First-principles data

Task: estimate the optB86b-vdW on r2SCAN geometries result for Si migration by the vacancy mechanism in TiAlN2 (I41/amd) (an ordered alloy, on N's site, paired with a vacancy of N) (remark: the same calculation in r2SCAN missed its lab check).
Answer: activation energy of diffusion at a fixed vacancy concentration 2.54 eV

Task: estimate the HSE06-D3//r2SCAN+rVV10 result for BuOH adsorbed on amorphous Al2O3 with 7.2 OH per nm² (adsorbed as the whole molecule, 0.90 per square nanometre) (remark: not checked against measurements; one small patch, and a learned potential made the glass; the surface is metastable, as it has a lower form).
Answer: adsorption energy (negative if bound) -1.30 eV